DFT results

[PBEsol] Ag₄AsF (R3̄m, no. 166): cell volume per atom = 17 Å3/atom